| Crystal | Symmetry | Case | Functional | Remark | Result |
|---|---|---|---|---|---|
| NbW5Mo2 | I4/mmm | Ti substituting for Nb, 1 in 4 | PET-MAD-S 1.6 (machine-learned potential) | - | substitution energy E_sub -0.43 eV |
| Cd5PbS6 | Pm, no. 6 | neutral S vacancy (site 4 of 6), 24 atoms per supercell, pure elements as reference | PET-OMat-S (machine-learned potential) | - | formation energy 2.67 eV |
| B2 ScZn | Pm-3m | neutral Zn vacancy, 32-atom cell | DFT (r2SCAN) | - | electronic DOS in a window of about ±0.4 eV centered on the Fermi energy 0.802 states/eV per atom |
| ZnNiRh4 | C2/m, no. 12 | (010) slab, t_film = 7.9 Å | DFT (LDA) | doubtful: it includes the strain energy of another functional's geometry | surface energy per unit area 3.18 J/m² |